r2SCAN predicts that BaNbF6 (P-1) has a formation energy of -3.67 eV/atom.
r2SCAN predicts that Sc4Mo2In3C3 (C2/c) has a formation energy of -0.59 eV/atom.
r2SCAN gives Ca3MgPd3 (Cmcm) a formation energy of -0.67 eV/atom.
r2SCAN gives Sm2US5 (Pnma) a formation energy of -2.21 eV/atom.
r2SCAN predicts that Nb5Ga2Ge (I4/mcm) has a formation energy of -0.48 eV/atom.
r2SCAN predicts that Y3RhIr2ZnIn2 (Amm2) has a formation energy of -0.78 eV/atom.
r2SCAN predicts that YZnIn (Imm2) has a formation energy of -0.55 eV/atom.
r2SCAN gives Ca3Ir2Ga2 (Pbcm) a formation energy of -0.65 eV/atom.
r2SCAN gives Zr2Fe3Cu (P63/mmc) a formation energy of -0.13 eV/atom.
r2SCAN gives CrFe14Ga (Cmmm) a formation energy of -0.01 eV/atom.
r2SCAN gives Ag8Zn (I4/mmm) a formation energy of 0.00 eV/atom.
r²SCAN+rVV10 gives CsHg2AlS4 (I222) a formation energy of -0.87 eV/atom.
r²SCAN+rVV10 gives Pb4O2(SO4)(OH)2 (P-1) a formation energy of -1.40 eV/atom.
r2SCAN gives FrCaH3 (Pm-3m) a formation energy of -0.47 eV/atom.
r2SCAN predicts that Pt12Ga3Sn (P4/mmm) has a formation energy of -0.45 eV/atom.
r²SCAN+U predicts that CaTbMo2O8 (I-4) has a formation energy of -2.77 eV/atom.
r2SCAN predicts that PbBi2NpO8 (Cmmm) has a formation energy of -1.68 eV/atom.
r2SCAN gives V4GeSiC2 (P-6m2) a formation energy of -0.56 eV/atom.
r²SCAN+rVV10 predicts that vacancy-ordered double perovskite dipotassium hexabromoplatinate has a formation energy of -1.14 eV/atom. In experiments on it, the formation enthalpy is -1.198 eV/atom (single crystal, 298 K).
r2SCAN gives HfCoPt2 (P4/mmm) a formation energy of -0.86 eV/atom.
r2SCAN predicts that Ta3VMn4 (P4/mmm) has a formation energy of -0.10 eV/atom.
r2SCAN gives MgMnCu4Al2 (P4/mmm) a formation energy of -0.20 eV/atom.
r2SCAN gives CaYAu2 (P4/mmm) a formation energy of -0.87 eV/atom.
r2SCAN predicts that NiInGe (F-43m) has a formation energy of -0.13 eV/atom.